Measurements on CuCl (sphalerite, F-43m) find a bulk modulus of 39.3 GPa.
Q: What does DFT-r2SCAN give for copper monochloride-IV?
A: The bulk modulus is 66 GPa.

Q: What does DFT-r2SCAN give for VPd5 in Amm2?
A: The largest spin moment within a sphere is 1.47 μB.